When tetragonal TaRu (external pressure of 12 GPa) is calculated with LAK, the density of states within about 0.2 eV of the Fermi energy is 0.862 states/eV per atom and the mean magnitude of the group velocity on the Fermi surface is 5.228 10⁵ m/s.

When Si4H8N2S2 (C2/c) is calculated with r²SCAN+rVV10, the bulk elastic modulus is 10 GPa.

We ran rVV10 on HfTiSe2Te2 (Cm) (remark: without LO-TO splitting) and found that its maximum zone-center phonon frequency (no LO-TO splitting) is 244 cm^-1.

When Bi2 Na1 O6 Ta1 (No. 146) (R3-ordered, unlike-pair fraction 46%) is calculated with r²SCAN-L (remark: doubtful: it includes the strain energy of another functional's geometry), the energy measured from that of the R3 ordering with an unlike-pair fraction of 100% is 39.82 meV atom⁻¹.

When YTlSe2 (R-3m) (on the lattice of ScTlSe2) is calculated with PBEsol, the bulk elastic modulus is 68 GPa.

We ran PET-OMat-S (machine-learned potential) on MoRh (P4/mmm) (-1.6% biaxial strain in the (001) plane) and found that its volume per atom is 14.5 Å³/atom.

We ran rev-vdW-DF2 on Nb3 Se8 Zr1 (No. 166) ((0001)-plane biaxial strain: +2.4%) and found that its density of states within about 0.4 eV of the Fermi energy is 0.567 states/eV per atom, its energy relative to the unstrained structure is 10.28 meV atom⁻¹ and its average of the two in-plane principal stresses (tension taken as positive) is 3.004 GPa.

We ran optB88-vdW on C28H24N2O4S4 (No. 2) (external pressure of 1.5 GPa) and found that its electron band mass is 1.81 m_e.